DFT results

DFT-PBEsol run on cotunnite-type magnesium hydride (remark: without LO-TO splitting) finished: highest optical phonon frequency at Γ = 1240 1/cm
vdW-DF2 run on MoCo in #123, lattice fixed to that of MoIr (remark: without LO-TO splitting) finished: highest optical phonon frequency at Γ = 103 1/cm
DFT-r2SCAN run on CuAlTe2 in I-42d, +3% biaxial strain in the (100) plane (remark: without LO-TO splitting) finished: highest optical phonon frequency at Γ = 313 1/cm
DFT-PBEsol run on ordered CdS0.2Te0.8 in #82 (remark: without LO-TO splitting) finished: highest optical phonon frequency at Γ = 256 1/cm